Within GFN1-xTB (tight binding), orthorhombic ordered Sn₀.₅Si₀.₅ (Pmma, orthorhombic) (biaxially strained by -2% in the (010) plane) is found to have a strain energy per atom of 6.651 meV/atom and an average in-plane normal stress (+ tensile, − compressive) of -1.885 GPa.
Within PBE, trigonal Cd₅ZnS₆ (P3m1, trigonal) (biaxially strained by +0.5% in the (0001) plane) is found to have a strain energy per atom of 0.347 meV/atom and an average in-plane normal stress (+ tensile, − compressive) of 0.430 GPa.
Within LDA, a 2D sheet of SnCdSSe (-0.8% equibiaxial in-plane strain) is found to have a strain energy per atom of -1.003 meV/atom and a mean in-plane stress (σxx + σyy)/2 (negative in compression) of 0.410 N/m.
Within PBE, hexagonal MgSc₂C₂ (P-6m2, hexagonal) (biaxially strained by -0.5% in the (0001) plane) is found to have a strain energy per atom of 0.684 meV/atom and an average in-plane normal stress (+ tensile, − compressive) of -1.208 GPa.
Within PET-OMat-S (machine-learned potential), Mn2NiAuSb2 (R3m) (+1% biaxial strain in the (0001) plane) is found to have a strain energy per atom of 1.608 meV/atom and an average in-plane normal stress (+ tensile, − compressive) of 1.319 GPa.
trigonal Rh₃Si₂ (P-3m1, trigonal) (biaxially strained by +1% in the (0001) plane) was studied in MACE-MPA-0 (machine-learned potential), where its strain energy per atom equals 2.553 meV/atom and its average in-plane normal stress (+ tensile, − compressive) equals 2.901 GPa.
Within PBEsol, tetragonal ordered Cd₀.₆Hg₀.₄Se (I-4m2, tetragonal) (biaxially strained by -3.6% in the (110) plane) is found to have a strain energy per atom of 10.36 meV/atom and an average in-plane normal stress (+ tensile, − compressive) of -1.600 GPa.
kagome LuMn₆Sn₆ (biaxially strained by -1% in the (0001) plane) was studied in MACE-MPA-0 (machine-learned potential), where its strain energy per atom equals 1.899 meV/atom and its average in-plane normal stress (+ tensile, − compressive) equals -1.714 GPa.
zinc-blende indium antimonide (+1.6% [111] uniaxial strain) was studied in RPBE, where its strain energy per atom equals 1.661 meV/atom and its σ (uniaxial, tension positive) equals 0.915 GPa.
Within PBE+D3(BJ), Ga8TeSe7 (P3m1) (+1.5% uniaxial strain along [11-20], other dimensions held) is found to have a strain energy per atom of 1.343 meV/atom and a σ (uniaxial, tension positive) of 1.282 GPa.
tetragonal barium calcium tungstate (I4/m, tetragonal) (under biaxial strain of -4.5% in the (110) plane, other dimensions fixed) was studied in PBEsol, where its strain energy per atom equals 68.16 meV/atom and its average in-plane normal stress (+ tensile, − compressive) equals -18.55 GPa.
Within PET-OMAD-S (machine-learned potential), monoclinic ordered Ga₀.₅Al₀.₅Sb (Cm, monoclinic) (+2.4% [100] uniaxial strain) is found to have a strain energy per atom of 4.121 meV/atom and a σ (uniaxial, tension positive) of 1.937 GPa.
Within PBEsol, tetragonal In₂GaPAs₂ (P-4m2, tetragonal) (biaxially strained by +2% in the (001) plane) is found to have a strain energy per atom of 5.269 meV/atom and an average in-plane normal stress (+ tensile, − compressive) of 1.637 GPa.
Within PBE, Ga2BAs3 (Imm2) (-3% biaxial strain in the (010) plane, other dimensions held) is found to have a strain energy per atom of 23.80 meV/atom and an average in-plane normal stress (+ tensile, − compressive) of -6.586 GPa.
LiBi8InTe14 (P2/m) (-4.5% uniaxial strain along [010]) was studied in GFN1-xTB (tight binding), where its strain energy per atom equals 5.789 meV/atom and its σ (uniaxial, tension positive) equals -1.333 GPa.
Within PBE, trigonal zinc silicon nitride (P3m1, trigonal) (strained +2.25% in shear between [11-20] and [1-100]) is found to have a strain energy per atom of 1.583 meV/atom and a σ_shear of 2.097 GPa.
Within LDA, trigonal ordered Ge₀.₆₂₅Si₀.₃₇₅ (P3m1, trigonal) (biaxially strained by +0.5% in the (0001) plane) is found to have a strain energy per atom of 0.638 meV/atom and an average in-plane normal stress (+ tensile, − compressive) of 0.990 GPa.
Bi3SbS2Te4 (Cm) (+1.12% shear strain between [100] and [010]) was studied in LDA, where its strain energy per atom equals 0.330 meV/atom and its σ_shear equals 0.321 GPa.
Within PET-MAD-S 1.6 (machine-learned potential), orthorhombic ordered Ge₀.₂₅Si₀.₇₅ (Fmm2, orthorhombic) (biaxially strained by -2% in the (100) plane) is found to have a strain energy per atom of 8.594 meV/atom and an average in-plane normal stress (+ tensile, − compressive) of -3.181 GPa.
Within MACE-MPA-0 (machine-learned potential), tetragonal Ba₂TiTaO₆ (P4/mmm, tetragonal) (biaxially strained by +1.2% in the (100) plane) is found to have a strain energy per atom of 3.246 meV/atom and an average in-plane normal stress (+ tensile, − compressive) of 3.077 GPa.
rutile SnO2 (P42/mnm) (+2.4% biaxial strain in the (110) plane, other dimensions held) was studied in HSEsol (remark: doubtful: it includes the strain energy of another functional's geometry), where its strain energy per atom equals 46.69 meV/atom.
Within PET-MAD-S 1.6 (machine-learned potential), scheelite-type strontium molybdate (I4₁/a, tetragonal) (+3% [001] uniaxial strain) is found to have a strain energy per atom of 3.087 meV/atom and a σ (uniaxial, tension positive) of 2.287 GPa.
rhombohedral K₂CdSe₂O₆ (R-3m, rhombohedral) (biaxially strained by +0.5% in the (0001) plane) was studied in PET-OMat-S (machine-learned potential), where its strain energy per atom equals 0.306 meV/atom and its average in-plane normal stress (+ tensile, − compressive) equals 0.570 GPa.
Within PBEsol, cubic nickel disilicide (Fm-3m, cubic) (under biaxial strain of +3% in the (110) plane, other dimensions fixed) (remark: doubtful) is found to have a strain energy per atom of 23.61 meV/atom.
monoclinic ScCu₂InO₄ (C2/m, monoclinic) (+1.5% [001] uniaxial strain) was studied in r2SCAN, where its strain energy per atom equals 1.233 meV/atom and its σ (uniaxial, tension positive) equals 2.186 GPa.
rhombohedral copper gallium oxide (R3m, rhombohedral) (under biaxial strain of +3% in the (0001) plane, other dimensions fixed) was studied in MACE-MPA-0 (machine-learned potential), where its strain energy per atom equals 21.82 meV/atom and its average in-plane normal stress (+ tensile, − compressive) equals 8.694 GPa.
Te2V2O9 (Fdd2) (+1% biaxial strain in the (001) plane) was studied in PET-MAD-S 1.6 (machine-learned potential), where its strain energy per atom equals 0.664 meV/atom and its average in-plane normal stress (+ tensile, − compressive) equals 0.769 GPa.
Within PET-MAD-S 1.6 (machine-learned potential), trigonal Te (P3121) (-0.5% biaxial strain in the (0001) plane) is found to have a strain energy per atom of 0.107 meV/atom and an average in-plane normal stress (+ tensile, − compressive) of -0.099 GPa.
Hf2SnSiO8 (I-4m2) (+3% biaxial strain in the (001) plane, other dimensions held) was studied in PET-OMAD-S (machine-learned potential), where its strain energy per atom equals 26.22 meV/atom and its average in-plane normal stress (+ tensile, − compressive) equals 10.96 GPa.
Within PET-MAD-S 1.6 (machine-learned potential), cubic double perovskite Ba₂BiTaO₆ (uniaxial [111] strain of +3%, laterally clamped) is found to have a strain energy per atom of 7.607 meV/atom and a σ (uniaxial, tension positive) of 4.889 GPa.
Within PET-OMat-S (machine-learned potential), a 2D sheet of ordered InSe₀.₅S₀.₅ (+2.4% equibiaxial in-plane strain) is found to have a strain energy per atom of 8.023 meV/atom and a mean in-plane stress (σxx + σyy)/2 (negative in compression) of 1.470 N/m.
Within SevenNet-l3i5 (machine-learned potential), rhombohedral Hf₂Zr₂CN₂ (R3m, rhombohedral) (biaxially strained by +0.75% in the (0001) plane) is found to have a strain energy per atom of 1.899 meV/atom and an average in-plane normal stress (+ tensile, − compressive) of 2.862 GPa.